DFT results

loss of one H atom from adsorbed N2H4 to the Mo(110) surface, leaving NH2NH* and H*, at a CH2CHCH2 precoverage of 2.7 per nm², 1.12 nm² cell | harmonic transition-state theory on r2SCAN+rVV10//rev-vdW-DF2 (remark: the same calculation in rev-vdW-DF2 missed its lab check on clean surfaces' barriers) | log10(k1/s⁻¹), forward step, T = 200 °C 9.1 | log10(k1/s⁻¹), forward step, T = 300 °C 9.9 | log10(k1/s⁻¹), forward step, T = 400 °C 10.4 | log10 kb (s⁻¹ per site, unit coverages) at 300 °C -4.8
β-Ga2O3, substitutional Mg impurity at the Ga site, octahedral Ga site, charge -1, no free-carrier scattering, 1e20 defects/cm³ | PBEsol (partly with r2SCAN force constants) + T-matrix and Boltzmann transport (remark: the same calculation in r2SCAN missed its lab check on dopants that give free carriers; the longest shear waves are probably too slow) | average phonon-defect scattering rate at 1 THz due to the mass difference only 0.037 ns⁻¹
gaseous Nb(NtBu)(NEt2), name: (tert-butylimido)(diethylamido)niobium | ωB97M-V//ωB97X-D3(BJ) (remark: a ground state's spin is unsure) | lowest-energy spin multiplicity 3
dissociative attachment process e + InCl3(CO) → Cl + InCl2(CO)⁻ in the gas phase | B2GP-PLYP-D3(BJ)//ωB97X-D3(BJ) (remark: not checked against measurements) | thermodynamic energy threshold E_thr at 0 K 0.51 eV
aqueous conversion of [Ce(C2H4O2)(OH)(H2O)7]³⁺ (capped square antiprismatic, singlet, ligand bound by 1 carboxyl O, protonated at carboxyl O) to [Ce(C2H3O2)(H2O)8]³⁺ (capped square antiprismatic, singlet, ligand bound by 1 carboxyl O), balanced by liquid water; ligand, in any protonation state: acetate | PBE0-D3(BJ)/SMD//B3LYP-D4 with no outer waters (remark: not checked against measurements) | ΔG° at 25 °C -3.1 kJ mol⁻¹
pristine iridium (111) substrate, surface Ir atom (bonded to 9 Ir, and to Ge of the adsorbate; 0.1 Å above the adsorbate-free surface's top heavy atom) beside the adsorbed product of the step GeH4 → GeH3* + H*, coverage 0.98 per nm² | r2SCAN+rVV10 (remark: the product may have lower forms) | lower end of the Ir–Ir bond-length range 2.71 angstrom | max. Ir-Ir bond distance 2.74 angstrom | Ir–Ge bond length to the adsorbate 2.47 angstrom
single gas-phase pair of neutral Tc and Pd atoms, lowest electronic state found, spin-unrestricted | scalar-relativistic ωB97M-V (remark: unlike r2SCAN's) | net number of unpaired electrons at 0.8 Å 5 | net number of unpaired electrons at 1 Å 1 | net number of unpaired electrons at 1.6 Å 1
gaseous Fe(guan)3, guan: N,N'-diisopropyl-2-dimethylamidoguanidinato | r2SCAN-D4//PBE0-D3(BJ) (remark: a ground state's spin is unsure) | energy of the doublet relative to the sextet 35.2 kJ/mol | energy of the quartet relative to the sextet 56.9 kJ/mol
low-density a-InGaZnO4 (ρ = 4.75 g/cm³), O atom (bonded to 2 In and 1 Ga at 1.81 to 2.31 Å), defect-free, quenched sample 6 | r2SCAN (remark: such values missed their lab check; a learned potential made the glass) | oxygen-17 quadrupolar coupling C_Q -4.36 MHz | quadrupolar asymmetry 0.85
H loss from adsorbed Mo(NH)F to give MoNF* and H* on β-Mo2N(001) with Mo/N termination | RPBE//rev-vdW-DF2 (remark: this method puts whole depositions too far uphill) | ΔE_rxn (species adsorbed separately) 0.11 eV
perovskite-type SrTiO3 in which hafnium replaces 7 of the titanium atoms in 8 formula units, one quasi-random cell, stress-free, space group P-1, pseudocubic axes a ≤ b ≤ c, single domain at 0 K and fixed strain | PBEsol (remark: the same calculation in r2SCAN+rVV10 missed its lab check; omits the quantum motion that keeps real SrTiO3 non-polar) | lowest principal static dielectric constant 44.9 | median eigenvalue of the static permittivity tensor εs 46.8 | maximum static dielectric eigenvalue ε_max 58.7
uncovered (111) face of CoSi2 with a terminal silicon–cobalt–silicon trilayer, B atom (in BCl2; bonded to 2 Cl, and to Co of the surface) of reacted BCl3 (split into BCl2 (on Co and Si) and Cl (on Co and Si)), coverage 0.91 per nm² | RPBE ΔSCF on r2SCAN+rVV10 geometries (remark: not checked against measurements; other products may be lower) | ΔEB(B 1s) relative to B bound to 3 Cl in BCl3(g), with the adsorbate-free work function φ added to the Fermi-referenced EB -4.09 eV
Si(111), with one CH3 on each top Si atom, recoil ejection of Si from the surface, kick along the outward normal to the Si atom, which has 4 Si-Si bonds to the surface and lies 3.09 Å below the highest atom, 1.15 nm² cell at 0 K | r2SCAN+rVV10 on r2SCAN geometries (remark: the same calculation in r2SCAN missed its lab check on differences between elements' cohesive energies) | neutral Si removal energy at frozen geometry 9.38 eV
gas-phase protolytic ligand exchange between TiF4 and (CH3)2NNH2 forming Ti(CH3N(CH3)NH)F3 and HF | transition-state theory with Eckart tunneling on PW6B95-D3(BJ)//ωB97X-D3(BJ) (remark: the same calculation in ωB97M-V missed its lab check on rates) | log10 k_HPL at 100 °C (k in cm³/molecule/s) -18.5 | log10 k_HPL at 200 °C (k in cm³/molecule/s) -17.7 | log10 k_HPL at 300 °C (k in cm³/molecule/s) -17.1 | log10 k_HPL at 400 °C (k in cm³/molecule/s) -16.7
NbBr5 + Al(CH3)2Cl → NbBr4Cl + Al(CH3)2Br (gas-phase ligand exchange) | ωB97X-D3(BJ) | reaction entropy change ΔS at 298 K and a pressure of 1 bar 6.3 J/(mol K) | zero-point vibrational energy contribution to the heat of reaction 0.4 kJ mol⁻¹
gas-phase reaction RuCp2 + NH3 → RuCp(NH2) + CpH | transition-state theory on ωB97M(2)//PBE0-D3(BJ) (remark: not checked against measurements; the saddle lies below the separated products; the barrier from the reactants' complex may be much higher) | log10(k′/s⁻¹), with k′ the pseudo-first-order rate constant at 100 Pa co-reactant and 200 °C -25.7 | log10(k′/s⁻¹), with k′ the pseudo-first-order rate constant at 100 Pa co-reactant and 300 °C -19.4 | log10(k′/s⁻¹), with k′ the pseudo-first-order rate constant at 100 Pa co-reactant and 400 °C -15.3
a shorted capacitor of polar (Pca21) HfO2 (111) between Si-ended NiSi2(111) electrodes, 6 cation planes thick, fluorite-type NiSi2 strained to fit the film, abrupt single-domain model, polarization counted from cubic fluorite, at the interface that the polarization points away from | r2SCAN+rVV10 (remark: not checked against measurements; the electrode is strained by up to 6.5%; the film reconstructed here) | height of the first electrode layer above the film's outermost cations 2.60 angstrom | electrode rumpling (first atomic layer) 0.27 angstrom | areal charge density σ of the nearer electrode half from Bader analysis 3.06 e/nm² | average Bader charge of the film's outermost O atoms -1.39 e | maximum height of the film's O atoms above its outermost cation plane 1.19 angstrom
CF2/O-terminated TiN(111), the O filling every site of the would-be next N layer, coverage 1.08 per nm², intact | vdW-DF2 (remark: not checked against measurements; an idealized termination) | Ead (negative values indicate attraction to the surface) -0.33 eV
free-standing wurtzite (P6_3mc) ZnO(11-20) slab with 10 cation layers, with 2 H2O taken up on each face per 29 Å² cell | one-shot HSE06 on r2SCAN+rVV10 orbitals and geometries (remark: this method missed its lab check; sensitive to the arrangement of H; the k-mesh can miss a band edge) | bulk-referenced ionization potential on the side with the higher vacuum level 6.76 eV | IE from the bulk valence band edge (lower-E_vac face) 6.73 eV
WF6 + Si2H6 → WHF5 + SiH3SiH2F (gas-phase ligand exchange) | transition-state theory with Eckart tunneling on PW6B95-D3(BJ)//ωB97X-D3(BJ) (remark: not checked against measurements) | log10 k_HPL at 100 °C (k in cm³/molecule/s) -28.6 | log10 k_HPL at 200 °C (k in cm³/molecule/s) -25.5 | log10 k_HPL at 300 °C (k in cm³/molecule/s) -23.4 | log10 k_HPL at 400 °C (k in cm³/molecule/s) -22.0
a-InGaZnO (In:Ga:Zn = 1:4:1), hydroxyl's O at interstitial H (charge +1) | r2SCAN (remark: such values missed their lab check; a learned potential made the glass; some sites include a lasting rearrangement of the glass) | average magnitude of C_Q = e²qQ/h for ¹⁷O across 8 sites 6.17 MHz | lowest absolute value of C_Q(¹⁷O) across 8 sites 4.07 MHz | highest absolute value of C_Q(¹⁷O) across 8 sites 7.33 MHz | ¹⁷O C_Q magnitude std. dev. (1σ, 8 sites) 1.05 MHz
gaseous AlCl, name: aluminium monochloride | binary-encounter-Bethe (BEB) theory on Hartree-Fock orbitals with an ωB97M-V threshold (remark: not checked against measurements) | total electron-impact ionization cross section at 10 eV 0.169 Å² | total electron-impact ionization cross section at 12 eV 0.711 Å² | total electron-impact ionization cross section at 15 eV 1.86 Å² | total electron-impact ionization cross section at 20 eV 3.70 Å² | total electron-impact ionization cross section at 30 eV 5.63 Å² | total electron-impact ionization cross section at 50 eV 6.73 Å²
hydroxylated (0001) surface of α-Al2O3 with a bridging OH density of 15.3 nm⁻², surface O atom (bonded to H and Al, and to Mo of the adsorbate; donating 2 H bonds to O; 0.7 Å above the adsorbate-free surface's top heavy atom) beside intact adsorbed MoOCl4, coverage 0.73 per nm² | PBEsol ΔSCF on r2SCAN+rVV10 geometries (remark: its lab check passed, but had no case like this; a bond of the surface opens; less sure, as electrons probably drifted into a level that the hole pulls down) | oxygen 1s ionisation energy referred to the adsorbate-free surface's vacuum level after calibration against a single measured line 535.92 eV | ΔEB(O 1s) relative to the substrate line 1.58 eV
Si3N4 in non-crystalline form, one Ne atom, at one cell's bottleneck, in a ring of 5 Si and 5 N atoms, centred 2.01 Å from the nearest atom of the undisturbed glass, closest contact Ne to N 2.23 Å | r2SCAN+rVV10 (remark: not checked against measurements; a learned potential made the glass) | ETS − E_gas for permeation (TS: highest point of the easiest path through the glass, gas: free-gas reference state) 2.85 eV | bottleneck energy of the easiest diffusion path through the glass, relative to the most stable site 2.80 eV | zero-point energy (ZPE) correction to the energy barrier for permeation 0.05 eV